Simulation summary

CoRh3 [Pm-3m] by r²SCAN -> PDOS(EF) of cobalt 3d orbitals per eV per atom of Co 1.11, PDOS(EF) of rhodium 4d orbitals per eV per atom of Rh 0.85
Mo1 Nb1 Ti1 V1 [F4̄3m] by r²SCAN -> PDOS(EF) of titanium 3d orbitals per eV per atom of Ti 0.68, PDOS(EF) of niobium 4d orbitals per eV per atom of Nb 0.59, PDOS(EF) of vanadium 3d orbitals per eV per atom of V 0.79, PDOS(EF) of molybdenum 4d orbitals per eV per atom of Mo 0.64
Ga9 Mn2 Y3 [Immm] by r²SCAN -> PDOS(EF) of yttrium 4d orbitals per eV per atom of Y 0.38, PDOS(EF) of manganese 3d orbitals per eV per atom of Mn 0.61, PDOS(EF) of gallium 4s orbitals per eV per atom of Ga 0.021, PDOS(EF) of gallium 4p orbitals per eV per atom of Ga 0.14
Ni2 Sc1 Zn1 [Fm3̄m] by r²SCAN -> PDOS(EF) of scandium 3d orbitals per eV per atom of Sc 0.61, PDOS(EF) of nickel 3d orbitals per eV per atom of Ni 0.64, PDOS(EF) of zinc 3d orbitals per eV per atom of Zn 0.011
Ag4 Al2 In1 [P3m1] by r²SCAN -> PDOS(EF) of silver 4d orbitals per eV per atom of Ag 0.047, PDOS(EF) of indium 5s orbitals per eV per atom of In 0.11, PDOS(EF) of indium 5p orbitals per eV per atom of In 0.31, PDOS(EF) of aluminum 3p orbitals per eV per atom of Al 0.28
Al1 Mg1 Pd2 [Fm3̄m] by r²SCAN -> PDOS(EF) of palladium 4d orbitals per eV per atom of Pd 0.24, PDOS(EF) of aluminum 3p orbitals per eV per atom of Al 0.56
Ca3 Mg1 [Pm3̄m] by r²SCAN -> PDOS(EF) of calcium 3d orbitals per eV per atom of Ca 0.98
ordered BaGa₂.₅Al₁.₅ [P4̄m2] by r²SCAN -> PDOS(EF) of barium 5d orbitals per eV per atom of Ba 0.17, PDOS(EF) of gallium 4s orbitals per eV per atom of Ga 0.042, PDOS(EF) of gallium 4p orbitals per eV per atom of Ga 0.20, PDOS(EF) of aluminum 3p orbitals per eV per atom of Al 0.19